DFT results

crystal & space group & case & functional & remark & result \\
\hline
MgGa2O4 & P4122 & - & r²SCAN & - & maximum longitudinal piezoelectric stress coefficient 0.00 C/m²; effective d$_{33}$ along the optimum direction 0.0 pC/N; highest shear-mode piezoelectric charge coefficient 0.1 pC/N; hydrostatic piezoelectric strain coefficient (magnitude) 0.0 pC/N; largest longitudinal piezoelectric voltage constant 0.0 mV m/N; maximum k_t² 0.0 % \\
AuNi$_2$Ge$_4$ & R-3m & - & PBEsol + spin-orbit coupling & - & phonon energy at which the cumulative resistivity at 77 K reaches 50% of its total 10 meV \\
Mo$_4$Y$_2$O$_{15}$ & P2$_1$/c & - & r²SCAN & - & root mean square displacement (RMSD) of O along the crystallographic a axis at 298 K 0.120 Å; RMS atomic displacement (O, b axis, 298 K) 0.130 Å; rms vibrational amplitude of oxygen in the c direction at 298 K 0.131 Å \\
MgAs$_2$O$_6$ & P-31m & - & r²SCAN & - & mean force-constant self-term for Mg 114 N/m; mean force-constant self-term for As 629 N/m; mean force-constant self-term for O 297 N/m \\
MnNaAs & P4/nmm & T = 300 K & r²SCAN & - & 100 × F$_{cubic}$/F$_{harmonic}$ at classical thermal displacements 21; four-phonon percentage of the total scattering rate of heat-carrying phonons 12; 100 × κ$_C$/(κ$_P$ + κ$_C$) 2 \\
orthorhombic WTe$_2$ & - & n-type conduction & HSE06 + spin-orbit coupling & - & Seebeck coefficient (1e+18 cm⁻³ doping, 300 K) -7 uV/K; Seebeck coefficient (1e+19 cm⁻³ doping, 300 K) -14 uV/K; Seebeck coefficient (1e+20 cm⁻³ doping, 300 K) -58 uV/K; Seebeck coefficient (1e+21 cm⁻³ doping, 300 K) -21 uV/K \\
HfTeSe$_4$ & C2/m & - & r²SCAN+rVV10 and r²SCAN & - & ⟨ħω_LO⟩ 21 meV \\
BaLa$_3$B$_4$O$_{12}$ & R32 & - & r²SCAN & has imaginary modes & most negative vibrational frequency of the lattice -53 1/cm \\